Calculated properties

[GGA-PBEsol] cubic Al [Fm-3m, no. 225], atomic chlorine adsorbed on the (111) surface, unreconstructed vicinal (332), close-packed B-type steps (triangular microfacet), terrace width 13.1 Å, one Cl per 8.5 Å of step length, Cl at a step site bound to 1 step-edge Al: height relative to the unrelaxed step edge = 1.83 Å, lateral distance from the unrelaxed step edge (positive towards the lower terrace) = 1.07 Å, d_min(Cl-Al) = 2.15 Å
[GGA-PBEsol] cubic Mo [Im-3m, no. 229], atomic silicon adsorbed on the (110) surface, unreconstructed vicinal (5 4 -1), [1-11] step edges, 11.5 Å wide terraces, linear coverage of one Si per 8.1 Å of step, step site with Mo neighbours 2 foot, 1 terrace, 1 edge: height relative to the unrelaxed step edge = -0.32 Å, lateral distance from the unrelaxed step edge (positive towards the lower terrace) = 2.37 Å, d_min(Si-Mo) = 2.49 Å
[GGA-PBEsol] cubic TiN [Fm-3m, no. 225], atomic oxygen adsorbed on the (100) surface, vicinal (501), unreconstructed, [010] step direction, terrace width 10.5 Å, O at the step site (1 N + 1 Ti of the terrace, 1 Ti of the step edge), 8.4 Å of step per O: height relative to the unrelaxed step edge = 1.29 Å, lateral distance from the unrelaxed step edge (positive towards the lower terrace) = -1.77 Å, d_min(O-N) = 1.46 Å
[GGA-PBEsol] NiAl [Pm-3m], adsorbed atomic Cl on the (110) surface, unreconstructed, with the step along [1-11], on the vicinal (5 4 -1) surface with terraces 10.5 Å wide, one Cl per 9.9 Å of step, with Cl at the step, bonded to 1 Al of the step's edge and 1 Ni of the step's edge: height above the unrelaxed step edge, the lower of its 2 distinct values = 1.58 Å, height above the unrelaxed step edge, the higher of its 2 distinct values = 1.61 Å, in-plane distance from the unrelaxed step edge towards the lower terrace, minimum of 2 distinct values = 0.69 Å, lateral offset from the unrelaxed step edge toward the lower terrace, larger of 2 distinct values = 0.78 Å, d_min(Cl–Al), lower of 2 distinct values = 2.23 Å, longer of the 2 distinct Cl–Al nearest-neighbour distances = 2.24 Å
[GGA-PBEsol] hexagonal Ru [P63/mmc, no. 194], atomic sulfur adsorbed on the (0001) surface, bulk-terminated (01-19) vicinal with A and B steps in alternation, average terrace 10.5 Å, step-bound S at the A step (square-microfacet close-packed step), S spacing 8.1 Å along the step, 2 foot + 2 edge + 1 terrace Ru neighbours: height relative to the unrelaxed step edge = -0.24 Å, lateral distance from the unrelaxed step edge (positive towards the lower terrace) = 1.93 Å, d_min(S-Ru) = 2.36 Å
[GGA-PBEsol] Rh [Fm-3m], solute In on the (111) surface, unreconstructed, with the B step (close-packed, with a triangular microfacet), on the vicinal (332) surface with terraces 12.3 Å wide, one In per 8.0 Å of step, with In in place of a top-layer Rh atom at the step's foot: height relative to the unrelaxed step edge = -1.96 Å, lateral distance from the unrelaxed step edge (positive towards the lower terrace) = 0.90 Å, d_min(In-Rh) = 2.66 Å